## L21 Ru$_{2}$SiTi, -0.5% axial strain in the [110] direction
r2SCAN results
density: 8.717 g/cm³
mean nearest-neighbour distance: 2.575 Å
shortest Ru nearest-neighbour distance: 2.575 Å
distance from Ru to its farthest first-shell neighbor: 2.588 Å
mean strain normal to the load axis: 0.139 %

## cubic Na3SbSe4 [I-43m]
PBEsol results
remark: without LO-TO splitting
ω$_{max}$(Γ): 248 cm⁻¹

## triclinic CoFe$_{8}$PdPt$_{6}$ [P$\bar{1}$], under 15 GPa
r2SCAN results
distance from Pt to its farthest first-shell neighbor: 2.755 Å
ΔV/V$_{0}$: -6.066 %

## tetragonal CoNi$_{2}$Pd [P4/mmm], biaxially strained by +1% in the (001) plane
PBEsol results
calculated band gap: 0.0 eV